tetragonal HfGeO4 (I41/a, #88), +1.5% biaxial strain in the (001) plane by GGA-PBEsol → mean in-plane stress, positive in tension 7.123 GPa
trigonal Ge5Si3 (P3m1, #156), +3% biaxial strain in the (0001) plane by GGA-PBE → mean in-plane stress, positive in tension 4.545 GPa
tetragonal BaTiO3 (P4mm, #99), -3% biaxial strain in the (100) plane by GGA-PBEsol → mean in-plane stress, positive in tension -9.394 GPa
hexagonal Mg5In (P-62m, #189), +2.4% biaxial strain in the (0001) plane by GGA-PBE → mean in-plane stress, positive in tension 1.510 GPa
ZrCuInBi (P4/nmm), -2% biaxial strain in the (001) plane by GGA-PBE (remark: doubtful) → mean in-plane stress, positive in tension -3.333 GPa
orthorhombic Tl3NbS2Se2 (Fmm2, #42), -3.6% biaxial strain in the (001) plane, other dimensions held by GGA-PBEsol → mean in-plane stress, positive in tension -2.802 GPa
YCu4Al8 (I4/mmm), +2% biaxial strain in the (100) plane by GGA-PBE (remark: doubtful) → mean in-plane stress, positive in tension 3.859 GPa
monoclinic Ge2SiN4 (Cc, #9), -0.75% biaxial strain in the (001) plane by GGA-PBEsol → mean in-plane stress, positive in tension -3.452 GPa
orthorhombic V2WMoTe8 (Pmm2, #25), +1.5% biaxial strain in the (010) plane, other dimensions held by rev-vdW-DF2 → mean in-plane stress, positive in tension 2.083 GPa
perovskite SrBiO3, +4.5% biaxial strain in the (001) plane, other dimensions held by r2SCAN meta-GGA → mean in-plane stress, positive in tension 10.63 GPa
SnPbSeTe (P21/m), +2.4% biaxial strain in the (100) plane by GGA-PBEsol → mean in-plane stress, positive in tension 1.854 GPa
trigonal ScCu2InO4 (P-3m1, #164), -3% biaxial strain in the (0001) plane by GGA-PBEsol (remark: doubtful) → mean in-plane stress, positive in tension -6.879 GPa